DFT results

* AgIrS2 (R3m), on the lattice of KIrS2: WC theoretical band gap 0.00 eV
* Rb₂AuI (P4/mmm): WC (remark: without LO-TO splitting) top zone-centre optical mode 92 cm-1
* BaGa (Cmcm): HSE06 DOS near EF (about ±0.2 eV) 1.013 states/eV per atom, Fermi-surface average of vF 3.085 10⁵ m/s
* BaPdO₃ (P6₃/mmc): r²SCAN volume per atom 14.8 Å³ per atom